First-principles data

Calculations on AlBiSb2S6 [R3m, no. 160] with rVV10 yield a lowest optical phonon at the zone centre (negative if imaginary) of 12.38 cm⁻¹.